DFT results

Compound, Space group, Theory, Remark, Result
ZnAl2SeS3, #1, r2SCAN, signs depend on the cell's orientation, linear electro-optic coefficient r41 1.66 pm/V; linear electro-optic coefficient r52 1.64 pm/V; linear electro-optic coefficient r63 1.50 pm/V; linear electro-optic coefficient r51 -0.27 pm/V; linear electro-optic coefficient r53 0.27 pm/V; linear electro-optic coefficient r11 0.25 pm/V
AgCuIn2Sn2S8, #44, r2SCAN, signs depend on the cell's orientation, linear electro-optic coefficient r33 -1.48 pm/V; linear electro-optic coefficient r23 1.30 pm/V; linear electro-optic coefficient r13 -0.92 pm/V; linear electro-optic coefficient r51 -0.88 pm/V; linear electro-optic coefficient r42 0.64 pm/V